First-principles data

## amorphous 3:1:1 indium-gallium-zinc oxide, O atom (neighbours Ga at 1.93 Å (which has 5 O), Zn at 2.08 Å (5 O), In at 2.18 Å (6 O), In at 2.34 Å (6 O)), defect-free, quenched sample 7, 1 eV broadening, energy scale calibrated to ZnO's measured peak
r2SCAN with half a core hole results
remark: such values missed their lab check; a learned potential made the glass
5th peak energy in O K-XANES (of 5 peaks): 545.2 eV

## a-InZnO (In:Zn = 5:1), O atom (neighbours Zn at 2.11 Å (which has 5 O), Zn at 2.16 Å (4 O), In at 2.17 Å (5 O), In at 2.18 Å (3 O); 2.62 Å from the defect) at an O vacancy (charge 0; the missing O was bonded to 2 In and 1 Zn; nearest metals In at 1.2 Å, In at 2.1 Å, Zn at 2.2 Å, Zn at 3.1 Å and In at 3.4 Å), 1 eV broadening, energy scale calibrated to ZnO's measured peak
r2SCAN with a full core hole results
remark: such values missed their lab check; a learned potential made the glass
5th peak energy in O K-XANES (of 5 peaks): 545.1 eV

## amorphous In-Ga-Zn oxide (In:Ga:Zn = 1:1:2), O atom (neighbours Zn at 1.87 Å (which has 4 O), Zn at 1.90 Å (4 O), In at 2.09 Å (5 O)), defect-free, quenched sample 8, 1 eV broadening, energy scale calibrated to ZnO's measured peak
r2SCAN with a full core hole results
remark: such values missed their lab check; a learned potential made the glass
5th peak energy in O K-XANES (of 5 peaks): 546.4 eV

## a-InGaO (In:Ga = 1:5), O atom (neighbours Ga at 1.83 Å (which has 4 O), Ga at 1.95 Å (5 O), In at 2.07 Å (4 O); 2.74 Å from the defect) at an O vacancy (charge +2; the missing O was bonded to 1 In and 2 Ga; nearest metals Ga at 2.2 Å, Ga at 2.4 Å, Ga at 2.8 Å, Ga at 2.8 Å and In at 2.9 Å), 1 eV broadening, energy scale calibrated to ZnO's measured peak
LAK with a full core hole on r2SCAN geometries results
remark: such values missed their lab check; a learned potential made the glass
5th peak energy in O K-XANES (of 5 peaks): 546.3 eV

## amorphous 2:3:1 indium-gallium-zinc oxide, O atom (neighbours Ga at 1.85 Å (which has 4 O), In at 2.09 Å (5 O), In at 2.14 Å (5 O)), defect-free, quenched sample 7, 1 eV broadening, energy scale calibrated to ZnO's measured peak
r2SCAN with a full core hole results
remark: such values missed their lab check; a learned potential made the glass
5th peak energy in O K-XANES (of 5 peaks): 545.9 eV

## amorphous In-Zn oxide (In:Zn = 2:1), O atom (neighbours In at 2.10 Å (which has 3 O), In at 2.10 Å (5 O), In at 2.24 Å (6 O); 2.3 Å from the defect) at an O vacancy (charge 0; the missing O was bonded to 4 In; nearest metals In at 1.4 Å, In at 2.0 Å, In at 2.4 Å, In at 2.8 Å and Zn at 3.7 Å), 1 eV broadening, energy scale calibrated to ZnO's measured peak
LAK with a full core hole on r2SCAN geometries results
remark: such values missed their lab check; a learned potential made the glass
5th peak energy in O K-XANES (of 5 peaks): 547.3 eV